First-principles data

Formula  System  Theory  Remark  Rh 3d5/2 BE (vs. E_F, one-point calibration to experiment) [eV]  Rh 3d5/2 core-level shift with respect to the substrate line [eV]
bare Rh(111)  surface Rh atom (bonded to 9 Rh, and to Cl of the adsorbate; level with the adsorbate-free surface's top heavy atom; one of 3 alike) beside reacted HCl (split into Cl (on Rh) and H (on Rh)), coverage 1.01 per nm²  RPBE ΔSCF on r2SCAN+rVV10 geometries  other products may be lower  306.88  -0.34